First-principles data

With r2SCAN + harmonic transition-state theory, we obtain for regular Si–O bond near the interface between amorphous InGaZnO$_4$ and amorphous SiO$_2$ on top of it (0.4 Å into the amorphous InGaZnO4 from interface 1, total charge 0, reaction: Si-O + H2S → Si-SH + H-O) (remark: one path at one site in one model; only H's modes are counted; no tunnelling; not checked against measurements) a kinetic isotope effect on the forward rate, hydrogen over deuterium (at 125 °C) of 2.5, a kinetic isotope effect on the forward rate, hydrogen over deuterium (at 400 °C) of 1.9, a kinetic isotope effect on the reverse rate, hydrogen over deuterium (at 125 °C) of 4.2 and a kinetic isotope effect on the reverse rate, hydrogen over deuterium (at 400 °C) of 2.6.
Calculations on V_O near the SiO$_2$/4H-SiC interface, polar (0001) and (000-1) faces (3.1 Å into the amorphous SiO2 from interface 1, the Si face, (0001), of 4H-SiC against SiO2, total charge 0, reaction: Si-Si + H2O → Si-OH + H-Si) with r2SCAN + harmonic transition-state theory (remark: one path at one site in one model; a route with other bond changes is lower; more than one step, with one saddle converged; only H's modes are counted; no tunnelling; not checked against measurements) yield a kinetic isotope effect on the forward rate, hydrogen over deuterium (at 125 °C) of 4.3, a kinetic isotope effect on the forward rate, hydrogen over deuterium (at 400 °C) of 2.6, a kinetic isotope effect on the reverse rate, hydrogen over deuterium (at 125 °C) of 2.3 and a kinetic isotope effect on the reverse rate, hydrogen over deuterium (at 400 °C) of 1.8.
Calculations on an O vacancy near the interface of HfSiO4 on Si(001) (0.4 Å into the amorphous HfSiO4 from interface 1, the upper (001) face of Si against HfSiO4, total charge +1, reaction: H in the O vacancy → the vacancy + H on a nearby anion) with r2SCAN + harmonic transition-state theory (remark: one path at one site in one model; only H's modes are counted; no tunnelling; not checked against measurements) yield a kinetic isotope effect on the forward rate, hydrogen over deuterium (at 125 °C) of 1.8 and a kinetic isotope effect on the forward rate, hydrogen over deuterium (at 400 °C) of 1.6.
With r2SCAN + harmonic transition-state theory, we obtain for an interfacial Si dangling bond with two Si and one O neighbours at SiO$_2$ on Si$_{0.75}$Ge$_{0.25}$(001) coherently strained to Si (0.7 Å into the Si0.75Ge0.25 from interface 2, total charge 0, reaction: Si-H + H′2 → Si-H′ + HH′) (remark: one path at one site in one model; only H's modes are counted; no tunnelling; the same calculation in HSE06 missed its lab check) a kinetic isotope effect on the forward rate, hydrogen over deuterium (at 125 °C) of 3.0 and a kinetic isotope effect on the forward rate, hydrogen over deuterium (at 400 °C) of 2.4.
With r2SCAN + harmonic transition-state theory, we obtain for the •Si≡Si3 defect near the SiO$_2$/Si(001) interface (0.7 Å into the Si from interface 2, total charge +1, reaction: Si-H + H on an anion → bare Si + H2) (remark: one path at one site in one model; the reactants have a lower arrangement; only H's modes are counted; no tunnelling; the same calculation in HSE06 missed its lab check) a kinetic isotope effect on the forward rate, hydrogen over deuterium (at 125 °C) of 3.2 and a kinetic isotope effect on the forward rate, hydrogen over deuterium (at 400 °C) of 2.1.
Calculations on near-interfacial V_O in an amorphous HfO$_2$/In$_2$O$_3$ bilayer, both layers amorphous (0.0 Å into the amorphous HfO2 from interface 1, total charge +1, reaction: H in the O vacancy → the vacancy + H on a nearby anion) with r2SCAN + harmonic transition-state theory (remark: one path at one site in one model; may include a change elsewhere in the stack; more than one step, with one saddle converged; only H's modes are counted; no tunnelling; not checked against measurements) yield a kinetic isotope effect on the forward rate, hydrogen over deuterium (at 125 °C) of 1.5 and a kinetic isotope effect on the forward rate, hydrogen over deuterium (at 400 °C) of 1.5.
With r2SCAN + harmonic transition-state theory, we obtain for a Si dangling bond (backed by one Ge, one O and one Si) near the interface of HfO2/SiO2 on Si0.75Ge0.25(001) strained to Si (0.6 Å into the Si0.75Ge0.25 from interface 1, the upper (001) face of Si0.75Ge0.25 against SiO2, total charge -1, reaction: Si-H + H in a bond of the channel → bare Si + H2) (remark: one path at one site in one model; the bonds that change differ from those named; an end point may not be fully relaxed; more than one step, with one saddle converged; only H's modes are counted, with one too many at the saddle; no tunnelling; the same calculation in HSE06 missed its lab check) a kinetic isotope effect on the forward rate, hydrogen over deuterium (at 125 °C) of 1.3 and a kinetic isotope effect on the forward rate, hydrogen over deuterium (at 400 °C) of 1.1.
With r2SCAN + harmonic transition-state theory, we obtain for an unsaturated As bond with As, Ga and In back-bonds, one each, near the interface of Al$_2$O$_3$ on As-terminated In$_{0.5}$Ga$_{0.5}$As(001) (1.4 Å into the In0.5Ga0.5As from interface 2, the lower As-terminated (001) face of In0.5Ga0.5As against Al2O3, total charge 0, reaction: As-H → bare As + H on a nearby anion) (remark: one path at one site in one model; only H's modes are counted; no tunnelling; not checked against measurements) a kinetic isotope effect on the forward rate, hydrogen over deuterium (at 125 °C) of 2.2 and a kinetic isotope effect on the forward rate, hydrogen over deuterium (at 400 °C) of 1.7.
Calculations on an interfacial Ge dangling bond (Si₂Ge back-bonds) at SiO$_2$ on unstrained Si$_{0.25}$Ge$_{0.75}$(001) (1.4 Å into the Si0.25Ge0.75 from interface 1, total charge +1, reaction: Ge-H + H in a bond of the channel → bare Ge + H2) with r2SCAN + harmonic transition-state theory (remark: one path at one site in one model; the reactants have a lower arrangement; only H's modes are counted; no tunnelling; the same calculation in HSE06 missed its lab check) yield a kinetic isotope effect on the forward rate, hydrogen over deuterium (at 125 °C) of 2.4 and a kinetic isotope effect on the forward rate, hydrogen over deuterium (at 400 °C) of 1.8.
Calculations on a Si dangling bond (backed by three Si, a model of the Pb1 centre) near the interface of Si(001) surface covered with Si$_4$O$_5$N$_2$ (1.0 Å into the Si from interface 2, total charge -1, reaction: Si-H + H in a bond of the channel → bare Si + H2) with r2SCAN + harmonic transition-state theory (remark: one path at one site in one model; the bonds that change differ from those named; only H's modes are counted; no tunnelling; the same calculation in HSE06 missed its lab check) yield a kinetic isotope effect on the forward rate, hydrogen over deuterium (at 125 °C) of 3.2, a kinetic isotope effect on the forward rate, hydrogen over deuterium (at 400 °C) of 2.1, a kinetic isotope effect on the reverse rate, hydrogen over deuterium (at 125 °C) of 3.3 and a kinetic isotope effect on the reverse rate, hydrogen over deuterium (at 400 °C) of 2.5.
With r2SCAN + harmonic transition-state theory, we obtain for regular O site near the interface between amorphous InGa$_3$Zn$_2$O$_8$ and amorphous Al$_2$O$_3$ on top of it (2.8 Å into the amorphous InGa3Zn2O8 from interface 2, total charge +1, reaction: O-H → H on another O, sought towards the channel's middle) (remark: one path at one site in one model; only H's modes are counted; no tunnelling; not checked against measurements) a kinetic isotope effect on the forward rate, hydrogen over deuterium (at 125 °C) of 3.7 and a kinetic isotope effect on the forward rate, hydrogen over deuterium (at 400 °C) of 2.4.
With r2SCAN + harmonic transition-state theory, we obtain for a Si dangling bond back-bonded to three N atoms near the interface of Si$_3$N$_4$ on the polar faces of GaN (1.0 Å into the amorphous Si3N4 from interface 2, the N face, (000-1), of GaN against Si3N4, total charge 0, reaction: Si-H + NH3 → Si-NH2 + H2) (remark: one path at one site in one model; only H's modes are counted; no tunnelling; not checked against measurements) a kinetic isotope effect on the forward rate, hydrogen over deuterium (at 125 °C) of 4.2, a kinetic isotope effect on the forward rate, hydrogen over deuterium (at 400 °C) of 2.3, a kinetic isotope effect on the reverse rate, hydrogen over deuterium (at 125 °C) of 1.8 and a kinetic isotope effect on the reverse rate, hydrogen over deuterium (at 400 °C) of 1.7.
With r2SCAN + harmonic transition-state theory, we obtain for a regular O atom near the interface of amorphous Al2O3 on amorphous In3GaZn2O8 (0.1 Å into the amorphous In3GaZn2O8 from interface 1, total charge +1, reaction: O-H → H on another O, sought towards the channel's middle) (remark: one path at one site in one model; only H's modes are counted; no tunnelling; not checked against measurements) a kinetic isotope effect on the forward rate, hydrogen over deuterium (at 125 °C) of 3.5, a kinetic isotope effect on the forward rate, hydrogen over deuterium (at 400 °C) of 2.2, a kinetic isotope effect on the reverse rate, hydrogen over deuterium (at 125 °C) of 3.5 and a kinetic isotope effect on the reverse rate, hydrogen over deuterium (at 400 °C) of 2.3.